DFT results

formula  symmetry  theory  heat of formation [eV/atom]
NbCu  P4/mmm  BEEF-vdW  0.10